Computed values

Task: estimate the r2SCAN+rVV10 result for KCaCl3 (R-3, rhombohedral).
Answer: calculated smallest valence-to-conduction band separation at the same k-point 6.21 eV

Task: estimate the DFT-HSE06 result for Li6BeF8 (Fm-3m, cubic).
Answer: calculated smallest valence-to-conduction band separation at the same k-point 11.22 eV, mass density 2.67 g/cc and energy relative to competing phases 69 meV per atom

Q: What does r2SCAN+rVV10 give for K2CoO2 (Cmcm, orthorhombic)?
A: The calculated smallest valence-to-conduction band separation at the same k-point is 1.21 eV.

Task: estimate the DFT-HSE06 result for Yb2GeS4 (P21/m, monoclinic).
Answer: calculated smallest valence-to-conduction band separation at the same k-point 1.84 eV

Task: estimate the DFT-HSE06 result for K3AsO3S (R3c, rhombohedral).
Answer: calculated smallest valence-to-conduction band separation at the same k-point 4.76 eV

Q: What does DFT-HSE06 give for KNbO3 (R-3, rhombohedral)?
A: The calculated smallest valence-to-conduction band separation at the same k-point is 5.59 eV.

Task: estimate the DFT-HSE06 result for AgAuF4 (I4/mcm, tetragonal).
Answer: calculated smallest valence-to-conduction band separation at the same k-point 2.53 eV

Q: What does DFT-HSE06 give for stannite-type Cu2HgSnTe4?
A: The calculated smallest valence-to-conduction band separation at the same k-point is 0.40 eV.